Relaxed structures from a DFT study of these cases:
- Nb in place of one Co atom 0.1 Å below the Co/Si-terminated CoSi(100) surface
- Nb in place of one Co atom 0.9 Å below the Co/Si-terminated CoSi(100) surface
- Nb in place of one Co atom 3.0 Å below the Co/Si-terminated CoSi(100) surface
- Nb in place of one Co atom 4.3 Å below the Co/Si-terminated CoSi(100) surface

They can include metastable forms, forms that only their symmetry keeps from distorting, and reference structures, such as a clean host or a free molecule. Many lattices were held, and may come from another functional. Learned potentials proposed many of the starting structures, and made any amorphous part.

A slab (39 Co, 1 Nb and 40 Si atoms), relaxed in rev-vdW-DF2 with the first 24 atoms held:
80
Lattice="8.833 0 0 0 8.833 0 0 0 23.3" pbc="T T F"
Co 3.776 1.568 5.5
Co 8.193 1.568 5.5
Co 3.776 5.985 5.5
Co 8.193 5.985 5.5
Si 2.903 3.722 5.555
Si 7.319 3.722 5.555
Si 2.903 8.139 5.555
Si 7.319 8.139 5.555
Si 1.514 1.514 6.374
Si 5.93 1.514 6.374
Co 0.64 3.776 6.428
Co 5.056 3.776 6.428
Si 1.514 5.93 6.374
Si 5.93 5.93 6.374
Co 0.64 8.193 6.428
Co 5.056 8.193 6.428
Co 2.848 2.848 7.708
Co 7.265 2.848 7.708
Co 2.848 7.265 7.708
Co 7.265 7.265 7.708
Si 3.722 0.695 7.763
Si 8.139 0.695 7.763
Si 3.722 5.111 7.763
Si 8.139 5.111 7.763
Co 1.577 0.633 8.633
Co 5.993 0.631 8.631
Si 0.689 2.895 8.567
Si 5.105 2.894 8.566
Co 1.575 5.045 8.635
Co 5.993 5.047 8.632
Si 0.689 7.308 8.565
Si 5.103 7.307 8.565
Co 3.777 1.556 9.919
Co 8.197 1.559 9.918
Co 3.775 5.967 9.924
Co 8.197 5.968 9.922
Si 2.902 3.709 9.978
Si 7.324 3.712 9.977
Si 2.901 8.122 9.971
Si 7.321 8.125 9.967
Si 1.511 1.51 10.788
Si 5.933 1.507 10.781
Co 5.055 3.76 10.834
Si 1.511 5.912 10.797
Si 5.928 5.916 10.784
Co 0.642 8.177 10.824
Co 5.058 8.174 10.827
Co 0.647 3.763 10.854
Co 2.832 2.839 12.131
Co 7.258 2.845 12.124
Co 2.83 7.245 12.119
Co 7.255 7.253 12.11
Si 3.725 0.673 12.174
Si 8.147 0.683 12.179
Si 3.713 5.085 12.204
Si 8.139 5.085 12.199
Co 1.582 0.645 12.997
Co 5.995 0.641 12.991
Si 5.111 2.893 12.996
Co 5.987 5.06 13.009
Si 0.686 7.321 12.991
Si 5.115 7.313 12.993
Si 0.704 2.912 13.075
Co 1.56 5.051 13.09
Co 3.747 1.549 14.286
Co 8.155 1.556 14.292
Co 3.757 6.009 14.301
Co 8.153 5.998 14.295
Si 2.9 3.712 14.518
Si 7.266 3.725 14.536
Si 2.906 8.167 14.526
Si 7.296 8.151 14.501
Co 5.079 3.781 15.116
Co 0.65 8.222 15.088
Co 5.11 8.206 15.114
Si 1.523 1.484 15.185
Si 5.897 1.585 15.161
Si 5.911 5.994 15.169
Si 1.54 6.15 15.197
Nb 0.641 3.839 15.682

A slab (39 Co, 1 Nb and 40 Si atoms), relaxed in rev-vdW-DF2 with the first 24 atoms held:
80
Lattice="8.833 0 0 0 8.833 0 0 0 23.3" pbc="T T F"
Co 3.776 1.568 5.5
Co 8.193 1.568 5.5
Co 3.776 5.985 5.5
Co 8.193 5.985 5.5
Si 2.903 3.722 5.555
Si 7.319 3.722 5.555
Si 2.903 8.139 5.555
Si 7.319 8.139 5.555
Si 1.514 1.514 6.374
Si 5.93 1.514 6.374
Co 0.64 3.776 6.428
Co 5.056 3.776 6.428
Si 1.514 5.93 6.374
Si 5.93 5.93 6.374
Co 0.64 8.193 6.428
Co 5.056 8.193 6.428
Co 2.848 2.848 7.708
Co 7.265 2.848 7.708
Co 2.848 7.265 7.708
Co 7.265 7.265 7.708
Si 3.722 0.695 7.763
Si 8.139 0.695 7.763
Si 3.722 5.111 7.763
Si 8.139 5.111 7.763
Co 1.572 0.628 8.632
Co 5.995 0.633 8.635
Si 0.688 2.895 8.569
Si 5.108 2.898 8.565
Co 1.573 5.048 8.632
Co 5.997 5.049 8.634
Si 0.689 7.305 8.565
Si 5.104 7.308 8.564
Co 3.783 1.554 9.906
Co 8.194 1.558 9.918
Co 3.779 5.968 9.922
Co 8.205 5.971 9.928
Si 2.904 3.711 9.965
Si 7.325 3.712 9.984
Si 2.904 8.127 9.971
Si 7.322 8.126 9.969
Si 1.509 1.493 10.786
Si 5.925 1.521 10.786
Co 5.056 3.774 10.828
Si 1.522 5.905 10.799
Si 5.929 5.923 10.79
Co 0.638 8.177 10.844
Co 5.061 8.185 10.815
Co 0.649 3.755 10.859
Co 2.845 2.804 12.085
Co 7.254 2.837 12.133
Co 2.839 7.251 12.112
Co 7.266 7.255 12.116
Si 3.733 0.685 12.194
Si 8.132 0.681 12.191
Si 3.718 5.07 12.224
Si 8.153 5.071 12.206
Co 1.585 0.624 13.031
Co 5.955 0.695 13.017
Si 5.077 2.921 13.011
Co 6.006 5.082 13.025
Si 0.69 7.292 12.987
Si 5.131 7.348 12.97
Si 0.783 2.85 13.061
Co 1.586 5.052 13.054
Co 8.069 1.565 14.312
Co 8.153 5.978 14.312
Co 3.806 6.065 14.287
Si 7.335 3.766 14.541
Si 7.246 8.131 14.499
Si 2.802 8.021 14.55
Nb 3.393 1.734 14.672
Co 0.739 3.652 15.145
Co 5.128 3.849 15.1
Si 2.906 4.21 15.08
Co 0.595 8.166 15.123
Co 5.016 8.297 15.069
Si 5.933 1.651 15.212
Si 5.926 6.061 15.206
Si 1.379 6.014 15.279
Si 1.008 1.457 15.617

A slab (39 Co, 1 Nb and 40 Si atoms), relaxed in rev-vdW-DF2 with the first 24 atoms held:
80
Lattice="8.833 0 0 0 8.833 0 0 0 23.3" pbc="T T F"
Co 3.776 1.568 5.5
Co 8.193 1.568 5.5
Co 3.776 5.985 5.5
Co 8.193 5.985 5.5
Si 2.903 3.722 5.555
Si 7.319 3.722 5.555
Si 2.903 8.139 5.555
Si 7.319 8.139 5.555
Si 1.514 1.514 6.374
Si 5.93 1.514 6.374
Co 0.64 3.776 6.428
Co 5.056 3.776 6.428
Si 1.514 5.93 6.374
Si 5.93 5.93 6.374
Co 0.64 8.193 6.428
Co 5.056 8.193 6.428
Co 2.848 2.848 7.708
Co 7.265 2.848 7.708
Co 2.848 7.265 7.708
Co 7.265 7.265 7.708
Si 3.722 0.695 7.763
Si 8.139 0.695 7.763
Si 3.722 5.111 7.763
Si 8.139 5.111 7.763
Co 1.57 0.617 8.629
Co 5.998 0.634 8.63
Si 0.693 2.896 8.553
Si 5.106 2.895 8.564
Co 1.563 5.05 8.633
Co 6 5.054 8.644
Si 0.676 7.301 8.573
Si 5.105 7.308 8.564
Co 3.781 1.539 9.914
Co 8.198 1.588 9.894
Co 3.789 5.954 9.917
Si 2.904 8.111 9.944
Si 2.911 3.7 9.964
Si 7.317 3.719 9.98
Co 8.192 5.979 9.995
Si 7.299 8.122 9.988
Si 1.537 1.483 10.76
Si 5.926 1.506 10.786
Co 0.662 3.72 10.836
Co 5.058 3.75 10.831
Si 1.51 5.877 10.792
Si 5.93 5.918 10.817
Co 5.077 8.167 10.849
Co 0.601 8.16 10.864
Co 2.858 7.217 12.037
Si 8.204 0.863 12.105
Co 2.838 2.818 12.119
Si 3.716 0.682 12.174
Co 7.226 2.865 12.154
Si 8.184 4.968 12.235
Si 3.725 5.05 12.212
Nb 7.295 7.373 12.586
Co 1.594 0.6 12.985
Co 5.949 0.668 12.992
Si 5.075 2.893 13.018
Co 5.988 5.057 13.037
Si 4.859 7.311 13.036
Si 0.72 2.84 13.053
Co 1.607 4.966 13.056
Si 0.929 7.174 13.07
Co 3.718 1.526 14.315
Co 8.109 1.458 14.299
Co 8.174 5.831 14.396
Co 3.67 5.922 14.386
Si 7.3 3.648 14.61
Si 2.887 3.67 14.611
Si 2.85 8.145 14.713
Co 0.598 8.138 15.031
Co 5.092 3.75 15.137
Co 5.078 8.167 15.102
Si 1.468 1.486 15.184
Si 5.866 1.551 15.178
Co 0.679 3.661 15.173
Si 5.879 5.987 15.155
Si 1.463 5.899 15.27
Si 7.267 8.18 15.303

A slab (39 Co, 1 Nb and 40 Si atoms), relaxed in rev-vdW-DF2 with the first 24 atoms held:
80
Lattice="8.833 0 0 0 8.833 0 0 0 23.3" pbc="T T F"
Co 3.776 1.568 5.5
Co 8.193 1.568 5.5
Co 3.776 5.985 5.5
Co 8.193 5.985 5.5
Si 2.903 3.722 5.555
Si 7.319 3.722 5.555
Si 2.903 8.139 5.555
Si 7.319 8.139 5.555
Si 1.514 1.514 6.374
Si 5.93 1.514 6.374
Co 0.64 3.776 6.428
Co 5.056 3.776 6.428
Si 1.514 5.93 6.374
Si 5.93 5.93 6.374
Co 0.64 8.193 6.428
Co 5.056 8.193 6.428
Co 2.848 2.848 7.708
Co 7.265 2.848 7.708
Co 2.848 7.265 7.708
Co 7.265 7.265 7.708
Si 3.722 0.695 7.763
Si 8.139 0.695 7.763
Si 3.722 5.111 7.763
Si 8.139 5.111 7.763
Si 5.114 7.272 8.5
Co 1.54 0.663 8.622
Si 0.695 2.912 8.576
Si 5.097 2.906 8.568
Co 5.993 5.025 8.623
Co 1.595 5.058 8.65
Si 0.688 7.302 8.56
Co 6.004 0.645 8.695
Co 3.768 1.581 9.914
Co 8.211 1.59 9.935
Co 8.226 5.948 9.938
Co 3.777 6.011 9.948
Si 7.421 8.11 9.942
Si 2.892 3.733 10.016
Si 7.34 3.725 9.987
Si 2.747 8.136 9.962
Si 1.504 1.538 10.834
Si 5.961 1.687 10.815
Si 6.006 5.827 10.793
Si 1.509 5.928 10.836
Co 0.643 3.786 10.876
Co 5.035 3.793 10.886
Co 0.629 8.202 10.893
Nb 5.028 8.218 10.94
Si 8.104 0.71 12.237
Co 2.815 2.902 12.194
Co 7.266 2.908 12.202
Co 2.819 7.257 12.182
Co 7.204 7.269 12.182
Si 3.634 0.777 12.348
Si 3.742 5.147 12.276
Si 8.151 5.123 12.263
Co 1.515 0.697 13.102
Co 5.995 0.673 13.112
Si 0.673 2.943 13.069
Si 5.094 2.937 13.088
Co 1.569 5.116 13.093
Co 5.995 5.1 13.116
Si 0.668 7.359 13.078
Si 5.103 7.313 13.278
Co 3.694 1.625 14.44
Co 8.111 1.619 14.382
Co 3.684 5.996 14.448
Co 8.116 6.043 14.372
Si 2.863 3.779 14.623
Si 7.278 3.781 14.624
Si 2.872 8.209 14.652
Si 7.283 8.214 14.671
Co 0.644 3.843 15.176
Co 5.064 3.825 15.204
Co 0.656 8.253 15.194
Si 1.426 1.637 15.263
Si 5.867 1.647 15.291
Si 5.873 6.018 15.338
Si 1.43 6.055 15.255
Co 5.076 8.265 15.29
